* rhodium monosilicide (RhSi) [Pnma], diffusion of interstitial sulfur, on the way S takes a site of Si and pushes that atom out: r2SCAN (remark: not checked against measurements) diffusion barrier along [010] without ZPE correction 1.37 eV, ZPE-corrected diffusion barrier along [010] 1.33 eV
* H_i near the SiO2/Al0.25Ga0.75N interface, both polar faces of Al0.25Ga0.75N, 3.4 Å into the Al0.25Ga0.75N from interface 1, the metal face, (0001), of Al0.25Ga0.75N against SiO2, bonded to 1 N at charge +1, bonded to 2 Al + 1 Ga at charge -1: TASK (remark: one site in one model; a metastable level in HSE06; the H stays a proton, with its electrons on the stack's own atoms; its depth differs with its charge; the same calculation in HSE06 missed its lab check) thermodynamic charge-state transition energy (+1/0) from the valence band top of Al0.25Ga0.75N 3.23 eV, thermodynamic charge-state transition energy (0/-1) from the valence band top of Al0.25Ga0.75N 1.47 eV
* boron phosphide layer on WSSe (S bottom, W middle, Se top) in AbA Ac stacking, sites lettered from the bottom, anions in capitals, strained to a common lattice: r²SCAN+rVV10 (remark: not checked against measurements) relative energy with respect to AbA Ba stacking 27.48 meV per unit cell, d_int (distance between the layers' facing atomic planes) 3.881 Å, dipole potential step (upper vacuum relative to lower vacuum) 766.3 mV
* ordered Ga0.125Al0.875N [Cm], substitutional lead on the aluminum site (PbAl), an ordered alloy, on the 2a site with 4 N neighbours at a mean 1.90 Å: r²SCAN with HSE06 band edges (remark: this method missed its lab check) highest thermodynamically stable charge state 1 e, lowest value of q among the stable charge states -1 e
* AB-type thermal ALD of Mo on the Mo(111) substrate (A = Mo(N(CH3)2)4, B = O2), doses: 10 Pa for 2 s then 100 Pa for 10 s, with 5 s purges: a mean-field microkinetic model on optB88-vdW//rev-vdW-DF2 (worse than guessing on published processes) (remark: this model missed its lab check; the growth of metal is probably false, as such processes give oxides; the model has no sink for the precursor's carbon, so any that stays limits growth; saturation is unsure, as dense layers rebuild the surface; self-limited growth) net per-cycle Mo growth at 400 °C 2.6 atoms/nm²
* RuAl [Pm-3m], randomly placed Ru atoms on Al sites, 6.1 per 100 lattice sites, or 12% of the Al sites, begun with parallel moments: PBEsol crystal density 8.58 g/cm^3, volume dilatation referred to a perfect lattice of as many sites (uncertain by no less than 0.5 percentage points) 0.6 %
* vacant Ga site near the interface of pseudomorphic Al0.5Ga0.5N on GaN(0001), 1.6 Å into the GaN from interface 2, the N face, (000-1), of GaN against Al0.5Ga0.5N, at a site bonded to 4 N: r2SCAN (remark: one site in one model; a broken-symmetry spin state; the same calculation in HSE06 missed its lab check) U_eff (q = 0) 0.87 eV
* Al8Mo3 [C2/m], interstitial O next to a vacancy of Mo, vacancy on the 4i Mo site, cell with β = 101°: r2SCAN (remark: not checked against measurements) formation energy relative to the most stable O site in the extreme Al-rich limit, where a native defect has zero formation energy 0.29 eV, formation energy relative to the most stable O site in the extreme Mo-rich limit, where a native defect has zero formation energy 1.55 eV, relative formation energy of O (most stable site = 0) at chemical potentials midway between the two limits 0.29 eV
* the second transition state in the aqueous cleavage of the Si-O bond of Si(OH)F2-OSiH3 (a cluster model of SiO2) by HF, 4 further explicit waters, etchant at 1 mol/L, associative path; at this point: Si-O breaks and H transfer: ωB97M-V/SMD//B3LYP-D4 WBI of the Si–O bond to the leaving group 0.14, net atomic charge of the silicon centre from intrinsic atomic orbitals 2.08 e, IAO charge q(O) of the leaving atom -0.90 e
* GaAs(110) clean surface, reaction Bi(CH3)3(g) → Bi(CH3)2* + CH3* (dissociative adsorption; Bi(CH3)2 goes to the As atom and CH3 to the Ga atom) at two bonded surface atoms (bare Ga and bare As), 1.35 nm² cell: rev-vdW-DF2//r²SCAN+rVV10 (remark: not checked against measurements) ΔE_ads before reaction (negative if bound) -0.72 eV, ΔE_rxn from the separated reactants to the product -1.36 eV
* BCl3 adsorbed on fluorinated monoclinic ZrO2(001), with 7.5 bridging F per nm², coverage 0.93 per nm², intact: r²SCAN+rVV10 (remark: not checked against measurements; partly dissociated, with a bond stretched by over 18%) E_slab+ads − E_slab − E_ads,free -1.36 eV
* interstitial F at the coincidence interface of Al-terminated θ-CuAl2(001) with Ti(0001), one solute atom per 1.08 nm², matched at 3:15 surface cells, rotated by 15°, Ti strained by 0.1% and -3.6%: r2SCAN (remark: this method missed its lab check; an idealized interface, with no sites tried inside the Ti; the partner has distorted; may depend strongly on the coverage; the host has moments that may be an artifact; the interface was relaxed in a higher electronic state; the conductor would break within itself first; the fracture surfaces are metastable) Δ(2γ_int) per solute atom in the Rice-Wang model, solute on the CuAl2 fracture surface (negative = embrittling) -1.10 eV, segregation-induced change in W_sep per unit area (solute staying on the CuAl2 fracture surface) -0.16 J/m²
* 2-atom Ti cluster on bare distorted cubic TaN(100), lowest form found, unreacted with the surface: r²SCAN+rVV10 (remark: this method missed its lab check; the intact adatom is only metastable; rests on an intact structure that is metastable against reacting with the surface; the slab's magnetism may be an artefact; a soft, vacancy-free slab, unlike the real crystal) E_b = [n E_adatom/slab − E_cluster/slab − (n − 1) E_slab]/n 0.44 eV, energy required to detach a single atom from the cluster onto the bare surface as an isolated adatom 0.87 eV
* Al(N(CH3)2)3 adsorbed on Al-terminated θ-CuAl2(001) precovered with 2.2 hfac per nm², 1.83 nm² cell, hfac: hexafluoroacetylacetonate: r²SCAN+rVV10//rev-vdW-DF2 (remark: the same calculation in rev-vdW-DF2 missed its lab check on clean surfaces; the surface itself rearranges; the layer rearranges into a higher form than its reference, and a lower one may exist; the layer has a lower arrangement that the search missed; the search may have missed a lower arrangement of the layer; it binds differently on the clean surface) change in adsorbate binding energy from the clean surface (positive = weakened, negative = strengthened) 1.15 eV
* Si(100)-(2×1), with one F on each dimer atom, surface Si atom (bonded to F and Si, and to F and Cl of the adsorbate; 0.7 Å below the adsorbate-free surface's top heavy atom) beside reacted ClF3 (split into Cl (on Si) and 3 × F (on Si)), coverage 0.85 per nm²: r²SCAN+rVV10 (remark: other products may be lower) Si–F bond length 1.59 Å, r(Si-Si) 2.35 Å, d(Si–F_ads) 1.60 Å, d(Si–Cl_ads) 2.01 Å
* P incorporated interstitially just under the mixed Al–Ni termination of NiAl(110), 1.4 P atoms/nm², most stable site 2.15 to 4.3 Å deep: rev-vdW-DF2 (remark: a host atom moved far off its site; metastable, as a structure with a displaced host atom lies lower) lowest of three vibrational eigenfrequencies with only the P atom free to move 239 cm^-1, P vibrational frequency (second highest of three modes, frozen lattice) 340 cm^-1, wavenumber ν̃ of the highest of three localised phosphorus vibrations in a static lattice 433 cm^-1
* non-crystalline CaMgSi2O6, reaction Ca-O + NH3 → Ca-NH2 + H-O of one molecule with one Ca-O bond, at one 2.44 Å bond picked as typical, with the attacked Ca bonded to 5 O, and the leaving O to 1 Si, 1 Mg and 2 Ca at angles of 90°, 95° and 123° to the bond: rev-vdW-DF2 on r²SCAN+rVV10 geometries (remark: not checked against measurements; a learned potential made the glass; the search is unsure in glasses with a metal) E(pre-reaction complex) − E(empty glass) − E(free molecule) 0.49 eV
* clean (111) surface of rhodium, O atom (in C3NiO3; bonded to C; O-C 1.17 Å; one of 2 alike) of the adsorbed product of the step Ni(CO)4 → Ni(CO)3* + CO*, coverage 1.01 per nm²: r²SCAN ΔSCF on r²SCAN+rVV10 geometries (remark: not checked against measurements; the product may have lower forms) ΔBE(O 1s) vs. O bonded to C in Ni(CO)4(g) (adsorbate-free surface work function Φ added) -3.92 eV, O 1s BE shift, initial-state part (adsorbate-free surface WF added, reference: O bonded to C in gas-phase Ni(CO)4) -0.84 eV, electronic relaxation part of the work-function-corrected oxygen 1s XPS shift vs. O attached to C in Ni(CO)4 vapour (Φ of the adsorbate-free surface added) -3.08 eV
* indium monoarsenide (InAs) [F-43m], in shear on (111) along [1-10], other stresses relaxed: r2SCAN length of the most stretched In–As bond at 0% shear strain 2.646 Å, length of the most stretched In–As bond at 1.4% shear strain 2.646 Å, length of the most stretched In–As bond at 3.5% shear strain 2.647 Å, length of the most stretched In–As bond at 7% shear strain 2.650 Å, length of the most stretched In–As bond at 10.5% shear strain 2.655 Å, length of the most stretched In–As bond at 14% shear strain 2.663 Å
* single Co adatom on Co(0001) with 25% of the surface-layer atoms replaced by Cr: RPBE (remark: not checked against measurements; a lower route may have been missed; the added element's arrangement is assumed) ΔE_hop, easy direction 0.530 eV
* Hf atom inserted into amorphous InGaZnO4, Fermi level at mid-gap: HSE06 on r²SCAN geometries (remark: not checked against measurements; a learned potential made the glass; the cell was lower at charge +3, which isn't counted) thermodynamically stable charge state 4 e
* isolated Sb atom adsorbed at the B-type ledge of Hf(0001) (triangular microfacet geometry): PBEsol (remark: not checked against measurements) atomic adsorption energy at the ascending step edge, relative to the free atom (negative if bound) -5.413 eV
* (01-12) surface of InF3, reaction In(tfac)2* + F* → In vacancy + InF(tfac)2(g) (tfac = trifluoroacetylacetonate) at a top In atom (originally bonded to 6 F), 1.17 nm² cell: rev-vdW-DF2//r²SCAN+rVV10 (remark: not checked against measurements; a state may be metastable) desorption energy of the etching product 3.33 eV
* amorphous gallium-zinc oxide (5:1 Ga:Zn), O atom (bonded to 2 Ga; to 3 Ga without the defect; 2.68 Å from the defect) at an O vacancy holding one H (charge +1; as H on metal; the missing O was bonded to 3 Ga; nearest metals Ga at 1.8 Å, Ga at 2.3 Å, Ga at 3.1 Å, Zn at 3.1 Å and Ga at 3.5 Å): LAK on r²SCAN geometries (remark: such values missed their lab check; a learned potential made the glass) NQCC C_Q for ¹⁷O 5.54 MHz